DFT results

At the PBEsol on r²SCAN+rVV10 geometries level, rutile-type TiO₂ with 1 Al on the Ti sublattice and 1 F on the O sublattice per 8-formula-unit cell ((110) film, +2% biaxial misfit strain, most stable of the configurations tested, P1 phase, ideal rutile frame with a ≤ b) (remark: this method missed its lab check) shows an a-axis high-frequency permittivity ε_∞ of 6.22, a high-frequency dielectric constant along b of 6.22 and an ε_∞ (E ∥ c) of 7.18.